First-principles data

We ran r2SCAN meta-GGA on a Sc(Pt)⁰ center in rhombohedral Sc₄Pt₂AgCu (space group R3̄m, #166) (32-atom supercell, referenced to the pure elements) and found that its energy of formation is 3.7 eV.